Formula  Symmetry  System  Theory  Workfunction [eV]
CaAuGa  C2/m  (100) surface, 7.7 Å film  SCAN+rVV10  2.97
NbMoO4  I-4m2  (100) surface, 7.9 Å film  rev-vdW-DF2  4.08